With HSE06, we obtain for vanadium replacing Nb in tetragonal NbRh (space group P4/mmm, tetragonal) (1 in 16) an electronic density of states near the Fermi level (within about 0.4 eV) of 0.652 states/eV per atom.